1. h-BN (P6_3/mmc), Si on the N site: HSE06 nearest-neighbour Si–B distance, charge state -1 1.88 Å, Si dopant offset from the lattice site at q = -1 1.14 Å